Computed values

| Compound | Symmetry | Case | Theory | Remark | ¹³C Fermi contact term a [MHz] | ¹³C anisotropic hyperfine parameter b (A∥ = a + 2b) [MHz] | Voronoi atomic spin population ρ [electrons] |
|---|---|---|---|---|---|---|---|
| orthorhombic HfO2 | No. 29 | C dopant on an O site paired with a F dopant on an O site, charge +2, spin 1/2, on the O site with 3 Hf at a mean 2.10 Å and the O site with 3 Hf at a mean 2.10 Å, about C1 symmetry, nucleus: C with 1 O at 1.43 Å and 4 Hf at 2.17 to 2.85 Å, part of the defect and with the most spin | PBEsol on HSE06 geometries | the electron may be partly the host's own | 29.8 | 51.9 | 0.576 |